1. S-substituted amorphous Al₂O₃ (2.7 O/nm² replaced, initially bare surface), 1.11 nm² slab cell: r2SCAN+rVV10 (remark: a rebuilt layer, which a real surface needn't reach; from a provisional projection; one patch of a glass that a learned potential made) ⟨ICOHP⟩ of S–Al bonds, added S bound to 2 Al -6.41 eV, mean S-Al bond order (ICOBI) for added S bonded to 2 Al 0.91